4H-silicon carbide, substitutional W on the C site, 4H phase, hexagonal carbon site, charge state 0, W displaced on relaxation as in a vacancy-interstitial pair, defect density 1e20 cm^-3, averaged over crystal directions by HSE06 (partly with r2SCAN force constants) + T-matrix and Boltzmann transport (remark: the same calculation in r2SCAN missed its lab check; from a small supercell, whose images affect the defect strongly) => phonon thermal conductivity degradation (T = 300 K) 78 %, increase in inverse thermal conductivity at 300 K 7.4 m K/kW
m-zirconia, substitutional C on the Zr site, 1×10²⁰ cm⁻³ neutral defects, carbon relaxed off-site into a vacancy–interstitial-like configuration, averaged over crystal directions by HSE06 (partly with r2SCAN force constants) + T-matrix and Boltzmann transport (remark: the same calculation in r2SCAN missed its lab check; the host's anharmonic force constants fit less well than usual) => phonon thermal conductivity degradation (T = 300 K) 24 %, increase in inverse thermal conductivity at 300 K 29 m K/kW
wurtzite aluminum nitride, Mo in an interstitial position, defect charge q = 0, n_def = 1 × 10^20 cm^-3, orientation-averaged by r2SCAN + T-matrix and Boltzmann transport (remark: this method missed its lab check) => phonon thermal conductivity degradation (T = 300 K) 65 %, increase in inverse thermal conductivity at 300 K 5.3 m K/kW
diamond cubic silicon, As in an interstitial position, 1×10²⁰ cm⁻³ of defects in the +1 charge state, neglecting phonon-carrier scattering by r2SCAN + T-matrix and Boltzmann transport (remark: this method missed its lab check on dopants that give free carriers) => phonon thermal conductivity degradation (T = 300 K) 65 %, increase in inverse thermal conductivity at 300 K 11 m K/kW
C (carbon) [No. 227], Li in an interstitial position, 1×10²⁰ cm⁻³ of defects in the +1 charge state, neglecting phonon-carrier scattering by HSE06 (partly with r2SCAN force constants) + T-matrix and Boltzmann transport (remark: the same calculation in r2SCAN missed its lab check on dopants that give free carriers; from a small supercell, whose images affect the defect strongly) => phonon thermal conductivity degradation (T = 300 K) 42 %, increase in inverse thermal conductivity at 300 K 0.28 m K/kW
c-indium oxide, substitutional N on the O site, q = +3, spin moment 2 μB, N relaxed off-site, defect density 1e20 cm⁻³, without phonon-carrier scattering by PBEsol (partly with r2SCAN force constants) + T-matrix and Boltzmann transport (remark: the same calculation in r2SCAN missed its lab check on dopants that give free carriers; the defect's scattering is probably a little low; leaves out scattering by the defect's spin or reorientation; rough, as an atom is too loosely held to be harmonic) => phonon thermal conductivity degradation (T = 300 K) 42 %, increase in inverse thermal conductivity at 300 K 56 m K/kW
corundum (alumina), Li in an interstitial position, defects of charge +1 at 1×10²⁰ cm⁻³, no scattering by free electrons or holes, mean over crystal directions by r2SCAN + T-matrix and Boltzmann transport (remark: this method missed its lab check on dopants that give free carriers; the defect's scattering is probably a little low) => phonon thermal conductivity degradation (T = 300 K) 7.9 %, increase in inverse thermal conductivity at 300 K 2.2 m K/kW
ZnInGaO4 [R3m], Be on Zn's site, ordered model, neutral, 1e20 defects/cm³, averaged over directions by PBEsol (partly with r2SCAN force constants) + T-matrix and Boltzmann transport (remark: the same calculation in r2SCAN missed its lab check; the real, disordered material conducts heat much less well; probably a little high, from the phonon mesh) => phonon thermal conductivity degradation (T = 300 K) 9.4 %, increase in inverse thermal conductivity at 300 K 4.5 m K/kW
diamond-cubic Ge [Fd-3m], Mo on Ge's site, neutral, 2 unpaired electrons, 1e20 defects/cm³ by r2SCAN + T-matrix and Boltzmann transport (remark: this method missed its lab check; leaves out scattering by the defect's spin or reorientation) => phonon thermal conductivity degradation (T = 300 K) 32 %, increase in inverse thermal conductivity at 300 K 7.7 m K/kW
zinc-blende Ge₀.₅Si₀.₅ [No. 216], substitutional Ta on the Si site, ordered supercell, defect charge +1, Ta displaced from the lattice site, akin to a vacancy–interstitial complex, defect density 1e20 cm^-3, excluding scattering by free carriers by r2SCAN + T-matrix and Boltzmann transport (remark: this method missed its lab check on dopants that give free carriers; the real, disordered material conducts heat much less well) => phonon thermal conductivity degradation (T = 300 K) 78 %, increase in inverse thermal conductivity at 300 K 28 m K/kW
rutile tin dioxide [No. 136], substitutional In on the Sn site, defects of charge -1 at 1×10²⁰ cm⁻³, no scattering by free electrons or holes, mean over crystal directions by r2SCAN + T-matrix and Boltzmann transport (remark: this method missed its lab check on dopants that give free carriers; the defect's scattering is probably a little low) => phonon thermal conductivity degradation (T = 300 K) 6.5 %, increase in inverse thermal conductivity at 300 K 1.5 m K/kW